* C₆H₆AlIO₂ (P1̄): r²SCAN (remark: doubtful: it includes the strain energy of another functional's geometry) formation energy per atom -0.45 eV per atom
* ZnCu₂Hf (P4/mmm): MACE-MPA-0 (machine-learned potential) formation energy per atom -0.09 eV per atom